r²SCAN+U gives NiMo2O4 [Cc] a bulk modulus of 150 GPa. r2SCAN meta-GGA predicts that Ca1 La1 Mg1 O6 Ta1 [Pc] has a bulk modulus of 154 GPa. r²SCAN+U gives Fe2 O14 Zn11 [R3m] a bulk modulus of 158 GPa. r2SCAN meta-GGA predicts that C1 Mn2 Mo3 [P2_1] has a bulk modulus of 118 GPa.